Crystal	System	Functional	Remark	Surface energy (mean of both faces, relative to the crystal and free HF at 0 K) [J/m2]	Energy relative to the bulk monoclinic (P21/c) phase and free HF at 0 K [meV per cation]	Energy of the crystal that it was cut from relative to the bulk monoclinic (P21/c) phase [meV per cation]	Energy change from the bare film (per HF taken up, negative if favorable) [eV]
freestanding (001)-oriented monoclinic Hf0.5Zr0.5O2 (P21/c) thin film with a thickness of 6 cation layers	interleaved Hf and Zr planes, top and bottom surfaces each with 2 HF adsorbed per 27 Å² cell	LDA on r²SCAN+rVV10 geometries	not checked against measurements	-0.9	-241.6	0.3	-2.308